Computed values

Calculations on La4AgZn3 (space group P4/mmm) with r2SCAN meta-GGA yield a main component Vzz of the EFG tensor at Ag of -0.81 ×10²¹ V/m² and an asymmetry parameter of the electric field gradient at Ag of 0.00.

Calculations on KC₄N₃ (space group P-1) with r2SCAN meta-GGA yield an effective electron mass at 23° to the [10−1] direction of 5.5 m_0, an electron effective mass at 19° from the normal to the ac plane of 11 m_0 and an effective electron mass at 25° to the [101] direction of 15 m_0.

With r2SCAN meta-GGA, we obtain for Ra₃Cm₂MoO₉ (space group P-3m1) an abs(ms) on Cm (SOC) of 5.98 μ_B.

Calculations on CsCrO₃F (space group Cc) with HSE06 hybrid DFT yield a computed smallest direct band-gap energy Eg,dir of 4.44 eV and a computed energy gap including spin-orbit interaction of 4.44 eV.

With r2SCAN meta-GGA, we obtain for Sc6PdAl5 (space group Cmmm) (remark: metallic, and in good metals electrons carry most of the heat) a ratio of bulk modulus to shear modulus of 2.48, a longitudinal speed of sound of 5.98 km s⁻¹, a speed of sound (transverse waves) of 3.06 km s⁻¹, a Debye sound velocity vD of 3.43 km s⁻¹, a Debye temp. of 382 K and a minimum lattice thermal conductivity of 0.94 W/m·K.

With r²SCAN+U, we obtain for Sr2CrSnO6 (space group P4/mmm) a ratio of bulk modulus to shear modulus of 3.63, a longitudinal speed of sound of 6.34 km s⁻¹, a speed of sound (transverse waves) of 2.85 km s⁻¹, a Debye sound velocity vD of 3.21 km s⁻¹, a Debye temp. of 414 K and a minimum lattice thermal conductivity of 1.3 W/m·K.

Calculations on HoCo₂In (space group Pmma) with r2SCAN meta-GGA yield a maximum sphere-projected spin moment ms without 4f moments of 1.89 μ_B and an energy by which the best altermagnetic configuration is favored over the best non-altermagnetic one of -232 meV per magnetic atom.

With HSE06 hybrid DFT, we obtain for FeInAlF₆ (space group C2) a computed smallest direct band-gap energy Eg,dir of 3.98 eV.

Calculations on ScTiIrGa (space group P4mm) with r2SCAN meta-GGA yield an E_form of -0.76 eV atom⁻¹.

With r2SCAN meta-GGA, we obtain for ordered PtSb₀.₇₅As₀.₂₅ (space group P-6m2) an E_form of -0.37 eV atom⁻¹.

Calculations on Ba₅InAl₅ (space group P-6m2) with r2SCAN meta-GGA yield an E_form of -0.35 eV atom⁻¹.

With r2SCAN meta-GGA, we obtain for ordered In₀.₅Ga₀.₅F₂ (space group Cmcm) an average partial charge on indium by Bader partitioning of 0.95 e, an average partial charge on gallium by Bader partitioning of 2.22 e and an average partial charge on fluorine by Bader partitioning of -0.79 e.